First-principles data

formula, space group, theory, mixing energy relative to Co and Pd in the P63/mmc structure [meV atom⁻¹]
CoPd3, "P63/mmc, No. 194", SevenNet-0 (machine-learned potential), 55.22